First-principles data

When an Y antisite on the Al site in Ba2YAlSe5 (P-1) is calculated with r2SCAN+rVV10 with HSE06 band edges, the unpaired electrons (charge +1) is 1 and the unpaired electrons (charge 0) is 0.00.
When F on O's site in DyMoO4Cl (C2/m) (site 8j at 0.2 0.31 0.15) is calculated with r2SCAN with HSE06 band edges, the unpaired electrons (charge +1) is 0.00 and the unpaired electrons (charge 0) is 1.
When Li substituting for Sr in ordered Ba0.5Sr0.5ZnOSe (P3m1) is calculated with r2SCAN with HSE06 band edges (remark: further charges may be stable), the unpaired electrons (charge 0) is 1 and the unpaired electrons (charge -1) is 0.00.
When Zr on La's site in La3YO6 (R-3) is calculated with r2SCAN with HSE06 band edges, the unpaired electrons (charge +1) is 0.00, the unpaired electrons (charge 0) is 1 and the unpaired electrons (charge -1) is 0.00.